DFT results

Crystal; Space group; Theory; Magnetic moment [Bohr magnetons per atom]
RbK3Np2Se6; C2/m, monoclinic; r²SCAN+rVV10; 0.00
TaC10N2H10Cl4; C2/m, monoclinic; r²SCAN+rVV10; 0.00
KOs2O6; Fd-3m; r2SCAN meta-GGA; 0.00
Gd3AmS6; P21/m, monoclinic; r2SCAN meta-GGA; 0.60
KOsF6; R-3; r2SCAN meta-GGA; 0.00
Hf2Co17; R-3m, rhombohedral; r2SCAN meta-GGA; 1.45
AgTi4Te8; F-43m, cubic; r²SCAN+rVV10; 0.00
AmCdBi2; I4/mmm, tetragonal; r²SCAN+rVV10; 0.00
MnPO3F·2H2O; P-1, triclinic; r²SCAN+U+rVV10; 0.00
V2FeRh5; Pbam, orthorhombic; r2SCAN meta-GGA; 0.00
Fe13Zn3; Amm2, orthorhombic; r2SCAN meta-GGA; 2.13
Sr2YMg; P4mm; r2SCAN meta-GGA; 0.32
Ni14CuIn; Amm2, orthorhombic; r2SCAN meta-GGA; 0.56
PbCo2(HPO3)3; Cm, monoclinic; r²SCAN+U; 0.00
U2Mo3Ge4; P21/c; r2SCAN meta-GGA; 0.49
La2MnIr3; R-3m; r2SCAN meta-GGA; 0.00
Nb6VIn; Pm-3, cubic; r2SCAN meta-GGA; 0.14
CeCr3(BO3)4; R32; r²SCAN+U; 0.50
Ni13Pd2; P-1; r2SCAN meta-GGA; 0.68
TiCu2; I4/mmm; r2SCAN meta-GGA; 0.00
Na2MnI2Cl2; C2/m, monoclinic; r²SCAN+U+rVV10; 0.00
Fe5RuAl6; P2/m, monoclinic; r2SCAN meta-GGA; 0.00
NiSb2F8·6H2O; P21/c; r²SCAN+U+rVV10; 0.07
Ba4NpHf3O12; Im-3m, cubic; r2SCAN meta-GGA; 0.00
Y2S; P-3m1, trigonal; r²SCAN+rVV10; 0.00
VNi4Pd; F-43m, cubic; r2SCAN meta-GGA; 0.14
Rb2MnPu2Se6; C2/m; r²SCAN+rVV10; 1.18
V12ZnGa3; Pmmm; r2SCAN meta-GGA; 0.48
Cu3(SeO3)2Cl2; C2/m, monoclinic; r²SCAN+U+rVV10; 0.00
MnNi5Rh2; Pbam, orthorhombic; r2SCAN meta-GGA; 1.12
FeNi6Pt; P-6m2; r2SCAN meta-GGA; 1.00
Ti8GaGe2; C2/m, monoclinic; r2SCAN meta-GGA; 0.00